{"formula": "α-quartz SiO2", "sg": "P3221", "case": "Al-on-Si substitution complexed with a S-on-O substitution (AlSi–SO), charge +1, atom: O with 1 Si at 1.73 Å, 1 S at 1.79 Å and 1 Al at 1.87 Å, 1.2 Å from the defect", "xc": "r2SCAN", "net Bader charge on O in the ground state [e]": -1.38, "defect-induced change in the Bader charge on oxygen [e]": 0.24}